optB88-vdW predicts that the (112̄0) surface plane of PbSe₂Sn in R3̄m (6.5 Å film) has an electron work function of 4.4 eV. DFT-PBEsol gives an ultrathin sheet of S₃SeVW (remark: doubtful) an electron work function of 5.5 eV. DFT-r2SCAN predicts that the (110) surface plane of CuNiZn₂ in Pmmm (10.4 Å film) has an electron work function of 4.8 eV. DFT-PBEsol gives the (010) surface plane of Mo₃Si₈W in Immm (11.8 Å film) an electron work function of 4.5 eV. DFT-PBE predicts that the (110) surface plane of HfSiTa in Fmmm (4.5 Å film) has an electron work function of 4.0 eV. DFT-PBEsol gives the (010) surface plane of MoSi₈W₃ in Immm (11.7 Å film) an electron work function of 4.5 eV. PW91 predicts that the (100) surface of HfNi2Si2 in I4/mmm (7.4 Å film) has an electron work function of 4.7 eV. BLYP predicts that the (010) surface of Ca2PtZn in Amm2 (4.2 Å film) has an electron work function of 1.5 eV. DFT-PBE gives Si on the Sb site (SiSb) (5-fold site) in a sheet of SSb₂Te₂ (1 in 12) an electron work function of 4.9 eV. DFT-r2SCAN gives the (111) surface plane of L12 Pt₃V (11.3 Å film) an electron work function of 5.1 eV. DFT-PBE gives the (101̄0) surface plane of Cd₃In in R3̄m (3.9 Å film) an electron work function of 3.8 eV. PBE+D3(BJ) gives an ultrathin sheet of Nb₅S₈ in C2/m (1 layer) an electron work function of 6.0 eV. DFT (LDA) predicts that the (100) surface of SnSi2CGe2 in Imm2 (7.2 Å film) has an electron work function of 4.9 eV. As measured, WO2 (P21/c) has a work function of 4.95 eV. DFT-PBEsol predicts that the (100) surface of rutile WO2 in P42/mnm (12.5 Å film) has an electron work function of 6.0 eV. PBE+rVV10L predicts that a (110)-oriented film of titanium nitride (TiN) (about 8 Å thick, with Ta for the outermost Ti) has an electron work function of 4.2 eV. Experimentally, NbN (phase not stated) has a work function of 3.92 eV. revPBE gives the (11-20) surface of WC-type NbN in P-6m2 (10.3 Å film) an electron work function of 3.9 eV.